Simulation summary

compound  symmetry  case  method  mean transverse strain ε_trans [%]
CaYPt₂  No. 123  uniaxial [001] strain of -1.5%  r2SCAN meta-GGA  0.410